Formula  Space group  System  Method  Remark  Result  experiment
AgZn2InSe4  R3m  -  r²SCAN+rVV10  -  total magnetic moment per atom 0.00 μB/atom  -
Mn22CuB6  No. 225  -  r2SCAN  -  ρ 6.96 g/cm³; atomisation energy per atom 4.03 eV/atom; N(E_F) 0.555 per eV per atom  -
AlVBO4  Pnma  double counting: following, bands: pbesol, kelvin: 600  PBEsol+DMFT at 600 K  -  relative DMFT spectral weight of the magnetic ions at the poorer gap edge (taken as 0 for no gap or a gap set by a wide band) 87 %  -
Au5BO4  No. 5  -  r2SCAN  -  computed bandgap 0.00 eV  -
K4LiFe3Cl14  No. 12  -  r²SCAN+U+rVV10  -  atomic volume 25.5 Å³/atom  -
TiTaFe4SnGe  No. 123  -  r2SCAN  -  formation enthalpy -0.11 eV/atom  -
Cr2TiNb16VO14  No. 123  j: 0.74, double counting: following, bands: pbesol, kelvin: 600  PBEsol+DMFT at 600 K with J = 0.74 eV  -  relative DMFT spectral weight of the magnetic ions at the poorer gap edge (taken as 0 for no gap or a gap set by a wide band) 0.00 %  -
LaRuF7  No. 14  -  r²SCAN+rVV10  the magnetic order is undecided  largest site-resolved magnetic moment 1.05 Bohr magnetons; J_s 0.00 T; magnetic energy difference ΔE = E_other − E_FM (lowest-energy other order) 0.0 meV per magnetic atom  -
MgMnTc2O6  No. 146  -  r²SCAN+U  -  bulk modulus B_0 162 GPa  -
Zr3Cu5  No. 64  non-spin-polarized  r2SCAN  -  ρ 7.68 g/cm³; atomisation energy per atom 4.65 eV/atom; N(E_F) 0.843 per eV per atom  -
Ni3PtO5  C2/m  -  r²SCAN+U  -  ρ 8.01 g/cm³  -
ScNbF7  I4/mmm  -  r²SCAN+rVV10  -  computed bandgap 2.87 eV  -
MnTh2N4  No. 139  -  PBEsol+DMFT at 600 K  -  relative DMFT spectral weight of the magnetic ions at the poorer gap edge (taken as 0 for no gap or a gap set by a wide band) 0.00 %  -
B4C  Cmc21  -  HSE06  -  computed direct gap E_g^dir 4.28 eV  B4C (icosahedral, R-3m): band gap = 2.0 eV
TaCo4Ge4  No. 4  -  r2SCAN  -  ρ 9.36 g/cm³; decomposition energy (negative if stable) 148 meV per atom; atomisation energy per atom 4.79 eV/atom; N(E_F) 0.24 per eV per atom  -
Ba3SeO6  No. 148  -  r2SCAN  -  atomic volume 15.8 Å³/atom  -
CoFe2In3AlO10  No. 160  -  r²SCAN+U  -  ρ 5.92 g/cm³; decomposition energy (negative if stable) 32 meV per atom  -
Ni3Cr4NbO12  No. 146  -  r²SCAN+U  the magnetic order is undecided  largest site-resolved magnetic moment 2.39 Bohr magnetons; J_s 0.00 T; magnetic energy difference ΔE = E_other − E_FM (lowest-energy other order) -20.1 meV per magnetic atom  -
Na5Cd2InZr2O10  C2/m  -  HSE06  -  computed direct gap E_g^dir 4.19 eV; ρ 5.21 g/cm³  -
ScWCu2C  P-1  -  r2SCAN  -  ρ 9.26 g/cm³; decomposition energy (negative if stable) 47 meV per atom; atomisation energy per atom 5.74 eV/atom; N(E_F) 0.40 per eV per atom  -
CoSnF4  No. 14  -  r²SCAN+U+rVV10  -  formation enthalpy -2.38 eV/atom  -
SrMo2O4  No. 123  non-spin-polarized  r2SCAN  -  computed bandgap 0.00 eV  -
CuSi2O5  No. 10  -  r²SCAN+U+rVV10  -  bulk modulus B_0 59 GPa  -
L21 Pd2TiIn  -  -  r2SCAN  -  ρ 9.51 g/cm³; decomposition energy (negative if stable) -26 meV per atom; atomisation energy per atom 4.44 eV/atom; N(E_F) 0.84 per eV per atom  -
BaTiO  No. 63  -  r2SCAN  the magnetic order is undecided  largest site-resolved magnetic moment 0.09 Bohr magnetons; J_s 0.00 T; spin polarization ratio at the Fermi energy (absolute value) 1 %; magnetic energy difference ΔE = E_other − E_FM (lowest-energy other order) 3 meV per magnetic atom  -
CoGa2O5  P-1  -  r²SCAN+U  -  computed direct gap E_g^dir 1.43 eV  -
dicobalt nitride  No. 224  double counting: fixed, bands: pbesol, kelvin: 600  PBEsol+DMFT at 600 K with a fixed double counting, paramagnetic  -  paramagnetic DMFT band gap 0.0 eV; ratio of the DMFT effective mass to the band mass 2.97; Sommerfeld coefficient γ per formula unit from DMFT 37.6 mJ/(mol K²); max. long-lived local moment m_z (DMFT, PM phase) 1.02 Bohr magnetons; largest instantaneous local magnetic moment along one axis from DMFT 1.73 Bohr magnetons  -
Cu5CoSc6O13  No. 38  -  r²SCAN+U  -  computed bandgap 0.28 eV  -
In2WN2  No. 25  -  r2SCAN  -  ρ 9.49 g/cm³; atomisation energy per atom 4.72 eV/atom; N(E_F) 0.19 per eV per atom  -
Ca2AuRuO6  No. 74  -  LAK  -  atomic volume 13.4 Å³/atom  -
Ca2NiMoO6  No. 146  -  r²SCAN+U  the magnetic order is undecided  total magnetic moment per atom 0.20 μB/atom  -
Ti4Si  No. 72  -  r2SCAN  the magnetic order is undecided  largest site-resolved magnetic moment 0.20 Bohr magnetons; J_s 0.00 T; spin polarization ratio at the Fermi energy (absolute value) 0.00 %; magnetic energy difference ΔE = E_other − E_FM (lowest-energy other order) -1 meV per magnetic atom  -